{"compound": "rock-salt TaC", "system": "at 2.5 GPa", "method": "GGA-PBE", "a [Å]": 4.463, "ρ [g/cm^3]": 14.41, "mean NN distance [Å]": 2.232, "shortest C–X distance (X in the first shell) [Å]": 2.232, "longest C–neighbour distance in the first coordination sphere [Å]": 2.232, "relative volume change [%]": -0.759, "experimental value": "TaC (NaCl type, Fm-3m) at ambient pressure: density = 14.53 g/cm³ (theoretical density); TaC (fcc, Fm-3m) at ambient pressure: a = 4.46 Å"}
{"compound": "Na3In", "space_group": "I4/mmm", "system": "at 4 GPa", "method": "WC", "DOS near E_F (about ±0.2 eV) [states/eV per atom]": 0.480, "average v_F [10⁵ m/s]": 6.191}
{"compound": "CdMnS2", "space_group": "Cm", "method": "PBE+U", "atomic volume [A^3/atom]": 25}
{"compound": "NaNbO2", "space_group": "P63/mmc", "method": "GGA-PBE", "G_Hill [GPa]": 100.3, "Hill-averaged Young's modulus [GPa]": 245.7, "C11 [GPa]": 357.8, "C12 [GPa]": 105.5, "C13 [GPa]": 49.31}
{"compound": "Na2Hg2CSe", "space_group": "P-6m2", "method": "DFT-LDA", "atomic volume [A^3/atom]": 21}
{"compound": "Mg3FeCr8O16", "space_group": "Cm", "method": "r2SCAN meta-GGA", "largest single-site spin moment (m_max) [μB]": 3.590}
{"compound": "InGaTe2", "space_group": "P-6m2", "method": "PBE+D3(BJ)", "remark": "without LO-TO splitting", "highest-frequency Γ mode without LO–TO splitting [cm^-1]": 271}
{"compound": "VCr3B3C", "space_group": "Amm2", "system": "-0.8% biaxial strain in the (001) plane", "method": "PW91", "DOS near E_F (about ±0.2 eV) [states/eV per atom]": 0.649}
{"compound": "alpha-GeTe", "space_group": "R3m", "system": "+1% uniaxial strain along [11-20]", "method": "GGA-PBEsol", "lowest optical phonon frequency at Γ (imaginary shown as negative) [cm^-1]": 62.03}
{"compound": "ordered AlP0.75As0.25", "space_group": "Amm2", "system": "on the lattice of Ga4P3As", "method": "DFT-LDA", "orientationally averaged effective hole mass (harmonic average) [m_e]": 0.303}
{"compound": "Hf3C2N", "space_group": "C2/m", "method": "r2SCAN meta-GGA", "atomic volume [A^3/atom]": 12}
{"compound": "ZrS2", "system": "sheet", "method": "GGA-PBE", "conduction band minimum below the vacuum level [eV]": 5.9}
{"compound": "ordered Hf0.25Zr0.75N", "space_group": "P-6m2", "method": "PET-OMat-S (machine-learned potential)", "G_Hill [GPa]": 140.1, "Hill-averaged Young's modulus [GPa]": 350.3, "energy per atom referenced to the P-3m1-ordered phase with 25% unlike pairs [meV per atom]": -0.077, "Poisson's ratio (Hill)": 0.251, "v_L (polycrystal) [km s⁻¹]": 6.933, "transverse elastic wave velocity in the polycrystal [km s⁻¹]": 3.999}
{"compound": "TiSi", "space_group": "Cmmm", "system": "-3% biaxial strain in the (001) plane", "method": "GGA-PBEsol", "longest Ti–neighbour distance in the first coordination sphere [Å]": 2.785, "(001) out-of-plane strain [%]": 2.574}
{"compound": "Li2NbSe2", "space_group": "P-4m2", "system": "+2.4% biaxial strain in the (001) plane, other dimensions held", "method": "r2SCAN meta-GGA", "DOS near E_F (about ±0.2 eV) [states/eV per atom]": 0.758, "elastic strain energy [meV per atom]": 6.639, "avg. in-plane stress (+ = tension) [GPa]": 2.176}
{"compound": "Hg4ZnS2Se3", "space_group": "Imm2", "method": "GGA-PBEsol", "atomic volume [A^3/atom]": 26}